{"formula": "zinc-blende AlP", "sg": "F-43m", "case": "interstitial Mg, charge +2", "xc": "r²SCAN", "distance between Mg and its 4 nearest P neighbours [Å]": 2.42, "Mg–P stretching force constant for the 4 nearest P neighbors [eV/Å²]": 5.4, "distance between Mg and its 6 nearest Al neighbours [Å]": 2.88, "Mg–Al stretching force constant for the 6 nearest Al neighbors [eV/Å²]": 2.3}